{"formula": "Zr₄FeNi", "sg": "I422", "xc": "HSE", "density of states within about 0.4 eV of the Fermi energy [states/eV per atom]": 0.707}
{"formula": "FeZn₂Al₄Ga₂", "sg": "Amm2", "xc": "PET-OMat-S (machine-learned potential)", "remark": "doubtful: the cell and its end members may not have kept one structure", "mixing energy relative to FeZn₂Al₆ and FeZn₂Ga₆ in the P-62m structure [meV atom⁻¹]": -4.824}
{"formula": "Ir₄Sb₄SeS₃", "sg": "R3", "xc": "LDA", "remark": "doubtful: it includes the strain energy of another functional's geometry", "mixing energy relative to IrSbSe and IrSbS in the P213 structure [meV atom⁻¹]": 9.107}
{"formula": "Hf₂Mo₃Si₄", "sg": "P2₁/c", "case": "(010) surface plane, 10.0 Å thick film", "xc": "HSE", "calculated bandgap [eV]": 0.00}
{"formula": "Fr2Se", "sg": "Fm-3m", "case": "(110) surface, 11.9 Å film", "xc": "GGA-PBEsol", "surface energy σ [J/m^2]": 0.18}
{"formula": "YFe₂GeP", "sg": "I4mm", "xc": "HSE", "remark": "doubtful: it includes the strain energy of another functional's geometry", "formation energy [eV per atom]": -0.32}
{"formula": "MnFeAs", "sg": "F-43m", "xc": "r²SCAN", "remark": "doubtful", "density of states within about 0.4 eV of the Fermi energy [states/eV per atom]": 0.731, "spin polarization near E_F [%]": 88.66, "largest local magnetic moment (spin contribution) [μ_B]": 3.534, "lab value": "MnFeAs (Cu2Sb type, P4/nmm): ordered moment = 3.6 μB (for Mn, M(II) site, mainly Mn)"}
{"formula": "orthorhombic BaSi₂", "case": "substitutional Pt impurity at the Si site (site 2 of 3), 1 out of 16", "xc": "r²SCAN", "length of lattice vector a [Å]": 8.819, "lattice constant b [Å]": 6.768, "unit-cell parameter c [Å]": 11.79, "average nearest-neighbor distance at the 3-coordinate dopant site [Å]": 2.502, "relative change in volume per atom [%]": -0.910}
{"formula": "Y₃CuAl₅", "case": "(10-10)-oriented slab, around 12 Å in thickness, indices relative to the ordered structure's axes", "xc": "optB86b-vdW+U+SOC", "density of states within about 0.2 eV of the Fermi energy [states/eV per atom]": 0.501}
{"formula": "AuSbS2", "sg": "P-1", "case": "neutral S vacancy (site 1 of 2), 32-atom cell, from the pure elements", "xc": "rVV10", "formation enthalpy [eV]": 1.36}
{"formula": "beta1-K₂UF₆", "xc": "PBEsol+U", "largest local magnetic moment (spin contribution) [μ_B]": 1.682}
{"formula": "HgZn₄S₃Se₂", "sg": "Imm2", "case": "(010) surface plane, 7.9 Å thick film", "xc": "HISS+SOC", "calculated smallest direct gap [eV]": 2.876}
{"formula": "La2Rh3ZnP4", "sg": "P-4m2", "xc": "TM", "density of states within about 0.4 eV of the Fermi energy [states/eV per atom]": 0.378}
{"formula": "TaW₃", "sg": "Immm", "case": "(010) surface plane, 4.5 Å thick film", "xc": "rMS-RPBEl", "remark": "doubtful: it includes the strain energy of another functional's geometry", "surface energy σ [J/m^2]": 3.21}
{"formula": "ilmenite-type MgGeO3", "sg": "R-3", "case": "Ni substituting for Mg, 1 in 8", "xc": "r²SCAN", "total magnetization of the cell [μ_B]": 1.999, "largest local magnetic moment (spin contribution) [μ_B]": 1.672, "median optical transition energy [eV]": 11.55}
{"formula": "Cs3RbBa4As2Sb2", "sg": "I4mm", "xc": "GW (G0W0@HSE06)", "calculated bandgap [eV]": 1.51}